DFT results

α-cristobalite SiO2(101) surface with 4.9 single silanol groups/nm², reaction Y-O-H* + LaCp3 → Y-O-La(C5H5)2* + CpH (next cycle's ligand exchange; following O-H* + YCp3 → O-Y(C5H5)2* + CpH and then O-Y(C5H5)2* + H2O → O-Y(C5H5)(OH)* + CpH and then O-Y(C5H5)(OH)* + H2O → O-Y(OH)2* + CpH; the grafted Y is bonded to three O and one OH of the surface), cell area 1.63 nm² by r2SCAN+rVV10 (remark: this method missed its lab check on barriers; a surface group had already gained or lost an atom, unlike in the equation; the starting fragment isn't quite the equation's) -> intrinsic activation energy (adsorbed state to transition state) 1.15 eV, E_TS relative to the separated reactants -0.82 eV, activation barrier for the reverse reaction, starting from the adsorbed products 0.20 eV, overall energy barrier including desorption (largest rise from any state to a subsequent one) 1.74 eV